Simulation summary

HSE12 run on Mo4Ta5 in #139, (101)-oriented surface, slab thickness = 12.1 Å (remark: doubtful: it includes the strain energy of another functional's geometry) finished: surface energy per unit area = 3.35 J/m2
DFT (r2SCAN) run on AlFe3Y2 in #194, (10-10)-oriented surface, slab thickness = 8.9 Å finished: surface energy per unit area = 1.23 J/m2